Task: estimate the r2SCAN result for Pd4CuZn5 (space group No. 123).
Answer: spectral width of the indefinite-permittivity range 0.00 eV and average imaginary part of the interband relative permittivity (800–2500 nm) 27